gaseous NiI, name: nickel monoiodide | ωB97M-V//ωB97X-D3(BJ) (remark: not checked against measurements; the double hybrid and the other functionals disagree; a ground state's spin is unsure; probably a little low, as the bonds to iodine come out too short) | VDE (anion) 1.47 eV
gaseous FeI(CO), name: carbonyliodoiron | r2SCAN-D4//ωB97X-D3(BJ) (remark: not checked against measurements) | IE_v 8.37 eV | adiabatic ionization potential 8.43 eV | adiabatic electron affinity 1.51 eV
Σ13 (510)[001] symmetric tilt grain boundary in diamond-cubic C | GGA-PBEsol (remark: from thin grains and few k-points, so it can be tenths of an eV off; a lower structure may exist) | calculated E_gap 3.70 eV
Cl⁻ formation from gaseous PtOCl by electron-induced ion-pair dissociation, leaving PtO⁺ | PBE0-D3(BJ)//ωB97X-D3(BJ) (remark: not checked against measurements; a ground state's spin is unsure) | thermodynamic threshold (T = 0 K) 9.65 eV